Calculated properties

Q: What does r²SCAN give for calcium peroxide (CaO2) (Immm)?
A: The band gap pressure coefficient is 11.3 meV/GPa, the calculated band gap volume deformation potential is -1.13 eV, the calculated hydrostatic deformation potential of the lowest direct gap (dE/d ln V) is -1.30 eV and the K is 101 GPa.

Task: estimate the r²SCAN result for LiBi3O4Cl2 (Amm2).
Answer: ΔE_f -1.54 eV/atom